Computed values

Q: What does r²SCAN give for the (0001) surface of PbSb2O6 in P-31m?
A: The surface energy is 0.42 J m-2.

Task: estimate the r²SCAN result for the (1 1 0) facet of Co₁₆Si₁₅Bi in Fm3̄m, #225.
Answer: surface energy 0.76 J m-2

Task: estimate the r2SCAN+rVV10 result for the (101̄2) facet of C14 Ru₂Sc.
Answer: surface energy 2.55 J m-2

Q: What does r²SCAN give for the (112̄0) facet of Ir₃Ti₂Li in P3̄m1, #164?
A: The surface energy is 2.53 J m-2.

Task: estimate the r²SCAN result for the (211) surface of MgZnSnO4 in P4122 (remark: may be polar).
Answer: surface energy 1.68 J m-2

Q: What does r²SCAN give for the (010) surface of Mg8Hg8Zn16OS31 in Cm?
A: The surface energy is 0.47 J m-2.

Q: What does r²SCAN give for the (1 0 7) facet of Cu₂Sc₅ in I4/mmm, #139?
A: The surface energy is 1.27 J m-2.

Task: estimate the r²SCAN result for the (0 1 1) facet of Ba₃Si₄P₆ in P2₁/m, #11.
Answer: surface energy 0.61 J m-2

Q: What does r²SCAN give for the (001) surface of DyBi2O4Cl in P4/mmm (remark: may be polar)?
A: The surface energy is 1.05 J m-2.

Task: estimate the r²SCAN result for the (2 0 1̄) facet of W₃I₇ in P2₁/c, #14.
Answer: surface energy 0.09 J m-2

Q: What does RPBE give for the (101̄0) facet of Sn₆Mn₆Hf in P6/mmm, #191?
A: The surface energy is 1.03 J m-2.

Task: estimate the r²SCAN result for the (1 0 0) facet of NbTaCu₆S₈ in P4̄m2, #115.
Answer: surface energy 0.65 J m-2

Q: What does GGA-PBEsol give for the (010) surface of NaIrO3 in Cmcm?
A: The surface energy is 0.67 J m-2.

Q: What does r2SCAN+rVV10 give for the (0 1 0) facet of SrRb₂Br₄ in Pbam, #55?
A: The surface energy is 0.28 J m-2.

Q: What does r2SCAN+rVV10 give for the (112̄0) facet of Cs₆SeI₄ in R3̄c, #167?
A: The surface energy is 0.14 J m-2.

Q: What does r²SCAN give for the (10-10) surface of Ta2Ni3Ru3 in P-6m2?
A: The surface energy is 2.54 J m-2.

Task: estimate the r²SCAN result for the (10-11) surface of LiY18Cu5Si6S42 in R3.
Answer: surface energy 0.77 J m-2

Q: What does r²SCAN give for the (1 0 0) facet of elpasolite YNaCs₂F₆ in Fm3̄m, #225?
A: The surface energy is 0.37 J m-2.

Q: What does r²SCAN give for the (012) surface of Pd13Si2 in P-1?
A: The surface energy is 1.51 J m-2.

Q: What does r²SCAN give for the (1 0 2) facet of BeZnGe₂N₄ in I4̄, #82?
A: The surface energy is 2.15 J m-2.

Q: What does r²SCAN give for the (0 1 0) facet of AlNi₉La₂ in Cmmm, #65?
A: The surface energy is 1.76 J m-2.

Task: estimate the r²SCAN result for the (101̄4) facet of α-B.
Answer: surface energy 3.21 J m-2

Task: estimate the r²SCAN result for the (1 0 1) facet of ZrHf₄C₄ in Cm, #8.
Answer: surface energy 2.06 J m-2

Q: What does r2SCAN+rVV10 give for the (2 1 1) facet of GaCuGeTe₄ in I4̄, #82 (remark: may be polar)?
A: The surface energy is 0.54 J m-2.

Q: What does r²SCAN give for the (110) surface of CsWN2 in Fd-3m?
A: The surface energy is 0.53 J m-2.

Q: What does r²SCAN give for the (0001) surface of Au8Zn2Sb in R-3c?
A: The surface energy is 0.66 J m-2.

Q: What does r²SCAN give for the (1 1 0) facet of ordered Cd₀.₂₅Zn₀.₇₅Se in P4̄3m, #215?
A: The surface energy is 0.39 J m-2.

Task: estimate the r²SCAN result for the (1 2 0) facet of In₄Rh₂Sc₅ in Pbam, #55.
Answer: surface energy 1.37 J m-2

Q: What does r²SCAN give for the (101̄3) facet of CuCeGe in P6₃/mmc, #194?
A: The surface energy is 1.27 J m-2.

Task: estimate the r²SCAN result for the (2 1 1) facet of Nb₂Si in I4/mcm, #140.
Answer: surface energy 2.53 J m-2

Q: What does r²SCAN give for the (0 1 0) facet of Ga₃LaCaOS₆ in Cmm2, #35?
A: The surface energy is 0.67 J m-2.

Task: estimate the r²SCAN result for the (20-3) surface of MgInF5 in C2/c (remark: perhaps lowered by a distortion).
Answer: surface energy 0.29 J m-2